Calculations on an O atom (neighbours In at 2.04 Å (which has 5 O), In at 2.12 Å (5 O), In at 2.27 Å (6 O), Zn at 2.35 Å (5 O); 2.58 Å from the defect) at an O vacancy (charge +2; the missing O was bonded to 3 In and 1 Zn; nearest metals Zn at 2.1 Å, In at 2.4 Å, In at 2.5 Å, In at 2.6 Å and In at 3.1 Å) in non-crystalline In-Zn oxide of metal composition In:Zn = 5:1 (spectral broadening 1 eV, measured ZnO peak used as the energy calibration standard) with r2SCAN with half a core hole (remark: such values missed their lab check; a learned potential made the glass) yield an O K-edge XANES onset energy at σ = 0.25 Mb of 530.90 eV, an O K-edge XAS centroid (528–548 eV) of 538.14 eV, an energy of the 1st of 3 peaks in the oxygen K-edge X-ray absorption spectrum of 533.5 eV, an O K-edge photoabsorption peak location (no. 2 of 3) of 537.4 eV and an E_peak (O K-edge absorption, peak 3 of 3) of 541.2 eV.
Calculations on OH on S's site in free-standing monolayer MoSSe (Janus 2H) with HSE (remark: such values missed their lab check) yield a (0/+) charge transition level above the VBM of 1.40 eV, a (0/+) charge transition level below the CBM of 0.70 eV and a Fermi-level position of the +1/0 charge-state transition, with the vacuum level as zero of -4.67 eV.
With LAK + Landauer transport, we obtain for Mg impurity at the bcc W Σ5 (310)[001] symmetric tilt GB (substitutional at W site, 3.15 solute atoms/nm²) (remark: the same calculation in r2SCAN missed its lab check on pure metals' clean boundaries; may not be converged) an impurity-induced excess boundary resistance (resistance × area) of 0.78 fΩ m², a resistance–area product (RA) of 2.07 fΩ m², a mean electron reflection probability of 61.3 % and a G/A (Landauer) of 0.2967 ×10¹⁵ S/m².
Calculations on a C atom (bonded to H and 2 C; one of 3 alike) of intact adsorbed pyridine on bare (010)-oriented β-Ga₂O₃ surface (surface concentration Γ = 0.73 nm⁻²) with HSE06 ΔSCF on r2SCAN+rVV10 geometries (remark: its lab check passed, but had no case like this; the surface is metastable, as it has a lower form) yield an EB(C 1s) (adsorbate-free surface E_vac = 0, calibrated to one experimental line) of 291.63 eV.
With r2SCAN+rVV10, we obtain for a Sn atom (in C6H18N3Sn; bonded to 3 N, and to 2 Al of the surface) of reacted Sn(NMe2)4 (split into C6H18N3Sn (on Al) and C2H6N (on Al)) on bare Al(111) slab (surface concentration Γ = 0.91 nm⁻²) (remark: other products may be lower) a d_min(Sn–N) of 2.06 Å, a maximum bond distance r_max(Sn–N) of 2.48 Å, a shortest Sn–Al_surf bond distance of 2.74 Å, a Sn-Al bond length to surface (max) of 2.77 Å and a vertical offset Δz from the highest non-H atom of the pre-adsorption surface of 2.4 Å.
Calculations on the reaction O(surface) + F2(g) → 2 F(surface) + 1/2 O2(g) on fluorinated anatase TiO₂(001) (4.7 nm⁻² terminal F) after O→F exchange of 3.1 O nm⁻², 2 F per O (1.28 nm² surface cell) with r2SCAN+rVV10 (remark: not checked against measurements; a rebuilt layer, which a real surface needn't reach) yield an avg. reaction energy, zero to current coverage of -4.67 eV.
Calculations on the gas-phase dissociative ionization e⁻ + CoCl2(NHMe2) → CoCl2⁺ + HNMe2 + 2 e⁻ with CCSD(T)//ωB97X-D3(BJ) (remark: not checked against measurements) yield an Eth (thermochemical, 0 K) of 12.07 eV.
Calculations on a C atom (in a molecule with no bond to the surface; bonded to 3 H and Hf; one of 2 alike) of intact adsorbed HfCp2Me2 on (101) face of alpha-cristobalite SiO₂ carrying 4.9 hydroxyls per square nanometre as single silanols (surface concentration Γ = 0.61 nm⁻²) with r2SCAN ΔSCF on r2SCAN+rVV10 geometries (remark: its lab check passed, but had no case like this) yield an EB(C 1s) (adsorbate-free surface E_vac = 0, calibrated to one experimental line) of 288.17 eV.
With HSE06 on r2SCAN+rVV10 geometries, we obtain for polar o-HfO₂ with 12.5% of the cations replaced by Sc and 3.12% of the O sites left vacant as compensation ((001) film, biaxial strain ε = -2%, one Hf₂₈Sc₄O₆₂ quasirandom cell, lowest-lying unconstrained +P to −P path found, 32 f.u.) a calculated Eg (at the transition state) of 5.67 eV.
With r²SCAN, we obtain for an In atom (bonded to 5 O; to 6 O without the defect; 1.78 Å from the defect) at an O vacancy (charge +2; the missing O was bonded to 3 In; nearest metals In at 1.8 Å, In at 2.1 Å, In at 2.5 Å, In at 3.3 Å and Ga at 3.3 Å) in non-crystalline In-Ga oxide of metal composition In:Ga = 2:1 (remark: not checked against measurements; a learned potential made the glass; includes a lasting rearrangement of the glass; without the cell's charged background, about 0.2 eV higher per unit of positive charge; with the core hole its sign may differ) an In 1s XPS binding energy shift (initial-state approximation) referenced to the mean of all In sites in the defect-free film of -0.18 eV and an initial-state contribution to the In 1s binding energy shift, referenced to the same atom with no defect present of 0.21 eV.
With RPBE on r2SCAN geometries, we obtain for Mn migration by the vacancy mechanism in NbAl3 (space group I4/mmm) (on Al's site, paired with a vacancy of Al, rich limits set by the pure elements or spontaneous vacancies, ignoring other compounds) (remark: the same calculation in r2SCAN missed its lab check; diffusion in real samples may be far faster) an activation energy of diffusion with equilibrium vacancies, Nb-rich of 2.72 eV and an activation energy of diffusion with equilibrium vacancies, Al-rich of 3.28 eV.
With r2SCAN+rVV10 on rev-vdW-DF2 geometries, we obtain for an ordered monolayer of the phosphonic acid C18H39O3P (R-PO(OH)2 → RPO3H* + ½ H2, R = octadecyl) on adsorbate-free Ti(0001) surface (grafting density 3.37 molecules/nm², 1 per simulation cell) (remark: this kind of calculation missed its lab check; r2SCAN+rVV10's magnetism here may be an artefact; such changes were mostly too negative; a packing with broken molecules is lower, so the layer may not last; without spin, though the layer may be magnetic) a work function shift relative to the uncoated surface of -2.14 eV.
Calculations on Co at an interstitial site (Coᵢ) in InAlP₂ (space group P4̄m2) with HSE yield a shortest Co–P bond length, q = +2 of 2.37 Å, a shortest Co–P bond length, q = +1 of 2.33 Å and a shortest Co–P bond length, q = 0 of 2.28 Å.
With HISS, we obtain for an O vacancy near the o-Hf₀.₅Zr₀.₅O₂(100)/a-Al₂O₃ interface (2.3 Å into the amorphous Al2O3 from interface 1, total charge 0, reaction: the O vacancy + H2 → 2 H on its cations) (remark: one path at one site in one model; not checked against measurements) an IS energy referenced to the separated reactants, neutral site and gas-phase H₂ of 0.57 eV, a TS energy referenced to the separated reactants, neutral site and gas-phase H₂ of 1.53 eV and an EFS relative to neutral site + H₂(g) of -0.74 eV.
Calculations on a Zn atom (bonded to 4 O; 2.93 Å from the defect) at an O vacancy holding one H (charge +1; as H on metal; the missing O was bonded to 3 Ga; nearest metals Ga at 1.7 Å, Ga at 2.1 Å, Ga at 3.0 Å, Ga at 3.0 Å and Zn at 3.1 Å) in non-crystalline Ga-Zn oxide of metal composition Ga:Zn = 2:1 with r²SCAN (remark: not checked against measurements; a learned potential made the glass; without the cell's charged background, about 0.2 eV higher per unit of positive charge; with the core hole its sign may differ) yield a Zn 1s XPS binding energy shift (initial-state approximation) referenced to the mean of all Zn sites in the defect-free film of 0.07 eV and an initial-state contribution to the Zn 1s binding energy shift, referenced to the same atom with no defect present of 0.02 eV.
With DD-r2SCAN, we obtain for a P substitutional on O (P(O)) in wurtzite zinc oxide (space group P6₃mc) (net magnetization 0 μB (q = +7), 1 μB (q = +6)) (remark: it has rearranged away from the named sites; the same atoms are lower as another defect; an unsure charge correction; such values missed their lab check) an E_rel (q = +7, from the q = +6 geometry) of 1.38 eV.
With r2SCAN on r2SCAN+rVV10 geometries, we obtain for an N atom (bonded to 2 C and Mo; one of 2 alike) of intact adsorbed Mo(NMe2)4 on amorphous HfO₂ bearing 6.7 OH groups per square nanometer (surface concentration Γ = 0.84 nm⁻²) (remark: one small patch, and a learned potential made the glass; a lower magnetic state wasn't used; at best metastable, as a reacted form is lower) a Bader atomic charge q(N) in the electronic ground state of -1.11 e, a net Bader charge of the core-ionized nitrogen atom, core-hole charge included of -1.14 e, a screening electrons gained by the adsorbate with the core hole (Bader count, which overstates charge transfer) of 0.17 and a range of initial-state N 1s core-level shifts among like atoms (max − min) of 0.21 eV.
Calculations on a Si atom (bonded to 1 H at 1.43 Å and 3 O at 1.60 to 1.64 Å; bonded to the added H; 3.0 Å into the amorphous SiO2 from the interface) at interstitial H (charge -1; 2.5 Å into the amorphous SiO2 from the interface) in a stack of amorphous Hf₀.₅Zr₀.₅O₂ film on amorphous SiO₂ with HSE06 ΔSCF (remark: atoms' shifts narrowly missed their lab check; one small model of the interface; the frozen core made Si's shifts 12% too large in test molecules; not converged with the cell's size) yield a Si 2p BE shift (reference: mean peak position inside the amorphous SiO₂, defect absent) of -1.08 eV.
Calculations on a Ba substitutional on Al (Ba(Al)) in zinc-blende aluminum phosphide (space group F4̄3m) with DD-RSH-CAM (remark: not converged with the cell's size; this method missed its lab check) yield a (0/+) charge transition level above the VBM of 0.95 eV and a (0/+) charge transition level below the CBM of 1.54 eV.
With rev-vdW-DF2//r2SCAN+rVV10, we obtain for the reaction CdBr* + F* + HBr(g) → CdBr2* + HF(g) at a top Cd atom (originally bonded to 7 F) on CdF₂(111) facet (1.50 nm² surface cell) (remark: not checked against measurements) an energy of reaction for ligand uptake of -0.91 eV.
With r2SCAN+rVV10, we obtain for Sc,Mo co-doped antipolar orthorhombic Pbca HfO₂ with 12.5% Sc and 6.25% Mo on the cation sites (cell and ions relaxed to zero stress, single Hf₂₆Sc₄Mo₂O₆₄ SQS cell) (remark: not checked against measurements) a total energy relative to the ferroelectric orthorhombic phase (Pca21) of -9.5 meV per formula unit.
Calculations on a freestanding 1.06-nm-thick (110)-oriented thin film of purple plague (AuAl₂) (space group Fm3̄m) (5-layer slab at 300 K, current in the [11̄0] direction) with r²SCAN (remark: not checked against measurements) yield a Sharvin conductance per unit width with EF shifted by -0.2 eV of 10.1 G₀/nm, a Sharvin conductance per unit width with EF shifted by -0.1 eV of 9.94 G₀/nm, a Sharvin conductance per unit width with EF shifted by +0.1 eV of 8.45 G₀/nm and a Sharvin conductance per unit width with EF shifted by +0.2 eV of 8.11 G₀/nm.
With DD-PBE0 on HSE06 geometries, we obtain for Ag on Al's site in alpha-Al2O3 (space group R-3c) (charge -1, spin 1/2, about C1 symmetry, nucleus: O with 3 Al at 1.79 to 1.92 Å and 1 Ag at 2.31 Å, 2.31 Å from the atom with the most spin) a ¹⁷O isotropic hyperfine coupling constant of -3.75 MHz, a ¹⁷O dipolar hyperfine coupling T (A∥ = a_iso + 2T) of -3.41 MHz, a ¹⁷O quadrupole coupling constant of 2.90 MHz and a net spin within the atom's Voronoi cell of 0.014 electrons.
Calculations on a near-interface oxygen vacancy at the Al₂O₃/In₀.₅Ga₀.₅As(001) interface with cation termination (2.0 Å into the amorphous Al2O3 from interface 1, the upper cation-terminated (001) face of In0.5Ga0.5As against Al2O3, total charge 0, reaction: the O vacancy + H2 → 2 H on its cations) with RPBE (remark: one path at one site in one model; not checked against measurements) yield an Ea,fwd of 0.68 eV, a backward barrier of 1.42 eV and a reaction energy ΔEr (EFS − EIS) of -0.74 eV.
Calculations on an O atom (bonded to 3 In and 1 Zn; 3.06 Å from the defect) at interstitial H (charge +1; as a hydroxyl; nearest metals Zn at 2.4 Å, Zn at 2.5 Å, Zn at 2.6 Å, Zn at 2.7 Å and In at 2.7 Å) in non-crystalline In-Zn oxide of metal composition In:Zn = 1:2 with r²SCAN (remark: not checked against measurements; a learned potential made the glass; without the cell's charged background, about 0.2 eV higher per unit of positive charge; with the core hole its sign may differ) yield an O 1s XPS binding energy shift (initial-state approximation) referenced to the mean of all O sites in the defect-free film of 0.09 eV and an initial-state contribution to the O 1s binding energy shift, referenced to the same atom with no defect present of 0.13 eV.
With PBE0-D3(BJ)//ωB97X-D3(BJ), we obtain for the product complex of the gas-phase protonolysis Hf(N(CH₃)₂)4 + HCOOH → Hf(N(CH₃)₂)3(HCOO) + HN(CH₃)₂ (multiplicity = 1) (remark: not checked against measurements) a H_rel (298 K, separated reactants as zero) of -172.9 kJ/mol.
With harmonic transition-state theory on RPBE//rev-vdW-DF2, we obtain for the surface reaction Al(acac)(a) → Al(a) + acac(a) over Al/Ru-terminated RuAl(110) (acac: acetylacetonate) (remark: a much lower path may exist; DFT didn't follow the whole path) a log10 of the rate constant of the forward reaction in s⁻¹ at 200 °C of -13.1, a log10 of the rate constant of the forward reaction in s⁻¹ at 300 °C of -8.9, a log10 of the rate constant of the forward reaction in s⁻¹ at 400 °C of -5.9 and a log10 of the site-normalized backward rate constant in s⁻¹ at unit coverages, 300 °C of 6.7.
Calculations on a Ga atom (bonded to 5 O; 3.58 Å from the defect) at an O vacancy holding one H (charge -1; as H on metal; the missing O was bonded to 2 Ga and 2 Zn; nearest metals Ga at 1.8 Å, Zn at 2.2 Å, Ga at 2.4 Å, Zn at 3.3 Å and Ga at 3.6 Å) in amorphous InGaZnO_x (In/Ga/Zn molar ratio 1/3/2) with HSE06 on r2SCAN geometries (remark: such values missed their lab check; a learned potential made the glass; metals trap two of the electrons, and in HSE06 such forms are almost never as stable as charge +1) yield a nuclear quadrupole coupling constant C_Q of ⁷¹Ga of -14.1 MHz.
With r2SCAN-D4//ωB97X-D3(BJ), we obtain for an intermediate of the gas-phase silylation Rh(acac)(cod) + SiHCl3 → Rh(SiCl3)(cod) + Hacac (singlet, whose only reacting bonds are the old Rh-O and the new Rh-Si; Hacac: acetylacetone (enol), acac: acetylacetonate, cod: 1,5-cyclooctadiene) (remark: not checked against measurements) a H_rel (298 K, separated reactants as zero) of -15.4 kJ/mol.
Calculations on a B substitutional on Si complexed with a P substitutional on Si (B(Si)–P(Si)) in disilicon dinitride oxide (Si₂N₂O) (space group Cmc2₁) (most favourable atomic arrangement for each defect charge) with HSE (remark: the pair may not be bound; not checked against measurements) yield a (2−/0) charge transition level above the VBM of 5.25 eV, a pressure coefficient of the energy separation from the VBM up to the (0/-2) level of 24 meV/GPa and a linear pressure coefficient of E_CBM − ε(0/-2) of 34 meV/GPa.
Calculations on the reaction C=C + HBr → C(Br)-CH of one molecule with one C=C bond in C₉₆H₅₄ model of a-C:H at 36 at% H (at one 1.35 Å bond picked for a low transition state, with the attacked C bonded to 1 H and 2 C, and the double bond's other C to 1 H and 2 C at angles of 118° and 125° to the bond, at the transition state) with r2SCAN+rVV10 (remark: the glass is a bond-switching model; the highest of 2 saddles) yield an attacked-C Bader charge of 0.04 e, a Bader atomic charge of the other C in the double bond of 0.01 e, a QTAIM charge of the molecule's Br atom of -0.64 e and a partial charge (Bader) on the transferred H of 0.05 e.
With HSE, we obtain for a Mg substitutional on Ga complexed with a Te substitutional on As (Mg(Ga)–Te(As)) in cubic gallium arsenide (most favourable atomic arrangement for each defect charge) a ΔE^f (q = 0, hydrostatic, ΔV/V0 = -1.5%) of 127 meV, a ΔE^f (q = 0, hydrostatic, ΔV/V0 = +1.5%) of -124 meV, a ΔEf at -2% biaxial strain in the (001) plane, lowest-energy defect orientation, q = 0 of 186 meV, a ΔEf at +2% biaxial strain in the (001) plane, lowest-energy defect orientation, q = 0 of -198 meV, a change in defect formation energy at -1% strain under uniaxial stress along [110] for charge state 0, most favorable orientation of 39 meV and a change in defect formation energy at +1% strain under uniaxial stress along [110] for charge state 0, most favorable orientation of -55 meV.